A (110) film of NbPt2 (about 10 Å thick, with Ti for the outermost Nb) was studied in LDA, where its work function equals 4.74 eV. The (11-20) surface of SrCaAu2Zn2 (P-3m1) (6.8 Å film) was studied in r2SCAN+SOC (remark: doubtful: it includes the strain energy of another functional's geometry), where its surface energy equals 0.94 J m⁻². The (100) surface plane of LaGaAl3 (I4mm, tetragonal) (8.5 Å thin film) was studied in r2SCAN+rVV10+SOC, where its D(E) averaged from about 0.2 eV below to about 0.2 eV above E_F equals 0.428 states/eV per atom. Within PET-OMat-S (machine-learned potential), LaZrPd2Sb2 (P-3m1, trigonal) (remark: without LO-TO splitting) is found to have a highest optical phonon frequency at Γ of 176 cm⁻¹. Zinc incorporated on the copper sublattice (Zn_Cu) in Sr2Cu2SSeF2 (P4mm, tetragonal) (1 in every 8 substituted) was studied in r2SCAN+rVV10, where its substitution energy equals 1.39 eV. The (10-10) surface plane of LaRh2NiGa4 (R-3m, rhombohedral) (3.6 Å thin film) was studied in BEEF-vdW (remark: doubtful: it includes the strain energy of another functional's geometry), where its surface energy equals 1.20 J m⁻². Cd4HgSeTe4 (Cm) was studied in Stillinger-Weber (force field), where its mean atomic volume equals 32.6 Å^3/atom. Cu substituting for Cd in K2BaCd2Te4 (P-1) (1 in 6) was studied in PET-OMat-S+D3(BJ) (machine-learned potential), where its substitution energy equals 1.19 eV.